Calculated properties

1. In2CrPuO8 (Cmmm): r²SCAN m_h* (∥ a) 1.4 m₀, effective mass of holes in the b direction 4.8 m₀, hole effective mass along c 5.0 m₀
2. Cs4Ge(P2S6)2 (C2/c): r2SCAN+rVV10 hole eff. mass (2° from [10−1]) 8.9 m₀, effective mass of holes in the b direction 23 m₀, effective hole mass along a direction tilted 27° from the normal to the b–c plane 24 m₀